First-principles data

CsAgTe3 in #15 by perturbation theory (r2SCAN) -> ε∞ (AMSET input) 11.4
Sc4C3 in #220 by perturbation theory (r2SCAN) -> ε∞ (AMSET input) 16.5
InP, temperature: 600, bands: hse06, carriers: holes, doping: 19 by perturbation theory (r2SCAN) -> ε∞ (AMSET input) 9.7
MgBeGe2As4 in #82, temperature: 900, bands: hse06, carriers: electrons, doping: 19 by perturbation theory (r2SCAN) -> ε∞ (AMSET input) 11.1
CaV2O6 in #60 by perturbation theory (r2SCAN) -> ε∞ (AMSET input) 5.2
Ag2In2TeS3 in #5 by perturbation theory (r2SCAN) -> ε∞ (AMSET input) 7.4
ScGaTe3 in #36 by perturbation theory (r2SCAN) -> ε∞ (AMSET input) 9.9
K2GeSe4 in #14 by perturbation theory (r2SCAN) -> ε∞ (AMSET input) 4.7
Sc4Ga4O11 in #1 by perturbation theory (r2SCAN) -> ε∞ (AMSET input) 5.4
Sb2Te3 in #62 by perturbation theory (r2SCAN) -> ε∞ (AMSET input) 24.7
Cu2InBSe4 in #82 by perturbation theory (r2SCAN) -> ε∞ (AMSET input) 9.3
stannite-type CuZn2InS4 by perturbation theory (r2SCAN) -> ε∞ (AMSET input) 6.6
Be4Te3Se in #115 by perturbation theory (r2SCAN) -> ε∞ (AMSET input) 6.6
Cs2Sn2O3 in #62 by perturbation theory (r2SCAN) -> ε∞ (AMSET input) 3.8
CuAl5Te8 in #111 by perturbation theory (r2SCAN) -> ε∞ (AMSET input) 7.7
CuCdGaS3 in #8 by perturbation theory (r2SCAN) -> ε∞ (AMSET input) 7.2